Calculated properties

Mg1 Mn1 S1 Se1 (space group Pmm2, no. 25) | r2SCAN meta-GGA | net magnetic moment 0.00 μB/atom
Al1 B2 O6 Sc1 (space group R-3, no. 148) | r2SCAN meta-GGA | volume 8.9 Å³/atom
Cd1 Na4 O3 (space group Imm2, no. 44) | r2SCAN meta-GGA | volume 15.0 Å³/atom
Au1 Cu5 Se8 Ta2 (space group P-42m, no. 111) | r²SCAN+rVV10 | net magnetic moment 0.00 μB/atom
In1 Rh2 Tb2 (space group Immm, no. 71) | a learned potential, quasi-harmonic to first order, on a structure that the potential relaxed and DFT didn't | thermal expansion along c at 300 K by a learned potential 16.9 10⁻⁶/K
gamma-Sr2GeSe4 | at 0 K, r²SCAN+rVV10 | largest clamped Pockels coefficient r 4.55 pm/V | clamped n³r in the best direction 58.9 pm/V | largest clamped n³r over the permittivity along the field 5.36 pm/V
η-Ti3N2 | r2SCAN meta-GGA | formation energy -1.67 eV/atom
Ag1 Na1 Sb1 (space group F-43m, no. 216) | r²SCAN, for the best-conducting or the mean polarisation | energy of the lowest plasmon for the best-conducting or the mean polarisation 2.32 eV
hexagonal magnesium diboride | r2SCAN meta-GGA | share of sunlight that a flat surface absorbs 27 % | plasmonic quality −ε1/ε2 at 633 nm 1.34 | reflectance at 633 nm 69 % | transmittance of daylight through a film 10 nm thick 61 %
Heusler MgNi2Sn | DFT (PBE) | density 7.33 g/cm³ | energy above competing phases -29 meV/atom | cohesive energy 3.81 eV/atom | states at Fermi level 0.51 per eV per atom
C3 Ga1 Ta4 (space group R-3m, no. 166) | linear response in PBEsol | electron-phonon coupling λ 0.67
potassium trifluorostannate(II) (space group Pnma, no. 62) | r2SCAN meta-GGA | net magnetic moment 0.00 μB/atom
Ca4 Cd3 (space group I4/mmm, no. 139) | r2SCAN meta-GGA | density 3.94 g/cm³ | energy above competing phases 0 meV/atom | cohesive energy 1.98 eV/atom | states at Fermi level 0.66 per eV per atom
Cu1 Ge2 Y1 (space group Cmcm, no. 63), wavelength: 633, thickness: 10 | r2SCAN meta-GGA | chroma C* 5 | share of sunlight that a flat surface absorbs 38 % | share of daylight that a film 10 nm thick passes 22 % | width of the hyperbolic range of photon energy 0.00 eV
K2S2O5 (space group P21/m) | r²SCAN+rVV10 | formation energy -1.73 eV/atom; vs expt.: formation enthalpy = -1517.5 kJ/mol (K0_1 type, 298 K)
ordered KScSe1.5S0.5 (space group Pm, no. 6) | HSE06 hybrid DFT | theoretical band gap 2.32 eV
Bi1 La1 Te2 (space group R-3m, no. 166) | r²SCAN+rVV10 | density 6.66 g/cm³ | cohesive energy 3.65 eV/atom | states at Fermi level 0.651 per eV per atom
B2 O6 S1 (space group C2, no. 5) | r²SCAN+rVV10 | volume 11.0 Å³/atom
F2 I4 W1 (space group C2/m, no. 12) | r²SCAN+rVV10 | formation energy -1.00 eV/atom
C11b tungsten silicide | r²SCAN+rVV10 | net magnetic moment 0.00 μB/atom
Te3 Tl5 (space group I4/mcm, no. 140) | r²SCAN+rVV10 | theoretical band gap 0.00 eV; vs expt.: band gap = 0 eV (body-centered tetragonal, a metal, no gap)
Mg2P2Se6 (space group P2) | r²SCAN+rVV10 | density 4.09 g/cm³ | cohesive energy 3.37 eV/atom
lanthanum disilicide (space group P6/mmm, no. 191) | r2SCAN meta-GGA | volume 21.7 Å³/atom
Ag1 Li1 S4 Y2 (space group C2/m, no. 12) | r2SCAN meta-GGA | density 4.17 g/cm³ | energy above competing phases 17 meV/atom
H6 Mg2 Rh1 (space group Fm-3m, no. 225) | DFT (PBE) | volume 8.0 Å³/atom
antiperovskite Sc3InB | DFT-LDA | net magnetic moment 0.00 μB/atom
Cd2OF2 (space group C2/c) | rev-vdW-DF2 | theoretical least direct gap 0.34 eV
Ti3Mo2Ga3H (space group P63/mcm) | a learned potential, quasi-harmonic to first order, on a structure that the potential relaxed and DFT didn't | thermal expansion along c at 300 K by a learned potential 12.7 10⁻⁶/K
Ba1 Be2 Cl6 (space group P-1, no. 2) | time-dependent LDA | main peak of electron energy loss by TDDFT 23.2 eV
Cs1 I2 O4 Sb3 (space group P1, no. 1) | r2SCAN meta-GGA | density 4.99 g/cm³ | cohesive energy 3.48 eV/atom
B4 Nb1 Ti1 (space group P6/mmm, no. 191) | phonons alone in PBEsol, at 300 K | mean free path of electrons at 300 K 17.6 nm
Ni1 P1 V1 (space group P-62m, no. 189) | r2SCAN meta-GGA | volume 11.7 Å³/atom